Simulation summary

AlFeHf2 (space group P4/mmm) | LDA | volume: 16.3 Å3/atom
Al2Zr5C3 (space group R-3m) | r2SCAN+SOC (remark: doubtful: it includes the strain energy of another functional's geometry) | E_f: -0.85 eV/atom
NiPd3Ti2Ge3 (space group Amm2), -1.5% biaxial strain in the (001) plane | optB88-vdW | computed energy gap: 0.00 eV
MgPbSSe (space group R3m), at 4 GPa | HSE | computed lowest direct bandgap: 1.383 eV
lead(IV) oxide (space group Fm-3m) | RPA@r2SCAN | E_f: -0.84 eV/atom; vs experiment: PbO2 (plattnerite, P42/mnm): formation enthalpy = -0.9584 eV/atom (298.15 K)
Cu7Nb (space group Fm-3m) | PET-OMat-S (machine-learned potential) | polycrystalline longitudinal sound velocity: 4.664 km s⁻¹ | polycrystalline shear wave velocity: 2.086 km s⁻¹ | Debye temperature from elastic constants: 298.1 K
HfAu2Ba2S5 (space group C2/m) | GGA-PBEsol | E_f: -1.31 eV/atom
Ni2CoPdSi8 (space group R-3m), at 6 GPa | r²SCAN | cell length a: 3.791 Å | c-axis lattice parameter: 37.81 Å | density ρ: 5.373 g/cm^3 | mean nearest-neighbour distance: 2.280 Å | mean Pd-site bond distance (CN = 8): 2.426 Å
CSe2 (space group R-3m) | r2SCAN+D3(BJ) | elastic stiffness constant C44: 1.18 GPa
NiZr2Si (space group P-1) | vdW-DF2 | DOS within ~0.4 eV of EF: 0.902 states/eV per atom
C14H12N2S4 (space group P-1), at 2 GPa | rVV10 (remark: doubtful) | CBM effective mass: 1.08 m_e
NiSe2 (space group Pbca) | PET-OMat-S (machine-learned potential) (remark: doubtful: it includes the strain energy of another functional's geometry) | E_f: -0.23 eV/atom; vs experiment: NiSe2 (Pa-3): formation enthalpy = -26 kcal/mol (298 K)